Formula, System, Method, Average bond length of Al in the domain interior [Å], Mean bond length dav of Al in the domain-wall layer [Å], Mean Al bond length at the transition state for domain-wall motion [Å]
"180° domain wall parallel to (31-40) in AlN (wurtzite, P6_3mc)", "an IDB* with a kink every 3½ cells, whose step moves those kinks, at +1% biaxial strain across the polar axis", r²SCAN+rVV10, 1.899, 1.893, 1.899